Computed values

## LaYCo2C2 [P-4m2], element: C, hole: whole
r²SCAN, with a whole hole results
cross-section at the first peak of the C K edge with a whole hole: 1.646 Mb